First-principles data

[optB88-vdW] 2H-LiSe2Ta (No. 194): lowest zone-centre optic mode frequency (negative when imaginary) = 40.22 1/cm
[rVV10] C6H18Cr2N12 (No. 148), at 1 GPa: lowest zone-centre optic mode frequency (negative when imaginary) = 65.61 1/cm
[GGA-PBEsol] Cu4Pd (No. 71): lowest zone-centre optic mode frequency (negative when imaginary) = 100.3 1/cm
[rVV10] S7TeVW3 (No. 156): lowest zone-centre optic mode frequency (negative when imaginary) = 14.99 1/cm
[PET-OMAD-S (machine-learned potential)] Cu2MgSe4Sn (No. 82): lowest zone-centre optic mode frequency (negative when imaginary) = 56.61 1/cm
[PET-OMat-S (machine-learned potential)] AuPt4Ti5 (No. 123): lowest zone-centre optic mode frequency (negative when imaginary) = 42.22 1/cm
[EAM (force field)] CoNi5Al (I4mm) (remark: doubtful: it relaxed to a cell whose proportions differ from the given one's by over 8%): lowest zone-centre optic mode frequency (negative when imaginary) = 74.07 1/cm
[PET-OMat-S (machine-learned potential)] Mn3Al2Si (Cmmm): lowest zone-centre optic mode frequency (negative when imaginary) = 192.6 1/cm
[GGA-PBEsol] CoMoRu (No. 11): lowest zone-centre optic mode frequency (negative when imaginary) = 160.9 1/cm
[r²SCAN] Si4Ge3Sn (Pmm2), +3% biaxial strain in the (010) plane: lowest zone-centre optic mode frequency (negative when imaginary) = 77.53 1/cm
[GGA-PBEsol] Sc4Ag2PdAl (R-3m): lowest zone-centre optic mode frequency (negative when imaginary) = 53.57 1/cm
[MACE-MPA-0 (machine-learned potential)] GeMoO4 (No. 113): lowest zone-centre optic mode frequency (negative when imaginary) = 134.0 1/cm
[MACE-MPA-0 (machine-learned potential)] Au3La2Ni2 (No. 12): lowest zone-centre optic mode frequency (negative when imaginary) = 59.15 1/cm
[BLYP] Ag3TlTiS4 (P-43m): lowest zone-centre optic mode frequency (negative when imaginary) = 35.13 1/cm
[HSE] Al3InLa4 (No. 12): lowest zone-centre optic mode frequency (negative when imaginary) = 59.52 1/cm
[SevenNet-l3i5 (machine-learned potential)] V11Mo (Immm): lowest zone-centre optic mode frequency (negative when imaginary) = 73.04 1/cm